Calculated properties

At the DFT-LDA level, a (11-20) film of RbTeF6 (about 8 Å thick (on the ordered crystal's own axes), with Cl for the outermost F) shows a work function of 7.07 eV.
At the DFT-LDA level, the (100) surface plane of AlIn2NAs2 (space group No. 119) (7.9 Å thick) shows a work function of 4.91 eV.
At the r²SCAN level, neutral W_i in WAs2 (tungsten diarsenide) (space group No. 12) (calculated in a cell of 36 atoms) shows a largest shift of a host atom of 0.345 Å.
At the GGA-PBEsol level, Bi2In2Ca (space group No. 194) shows a lattice constant a of 4.585 Å and a lattice constant c of 18.43 Å.